[r²SCAN] Nb2Mn3Ru [C2/m, No. 12]: net magnetization = 0.00 μ_B/atom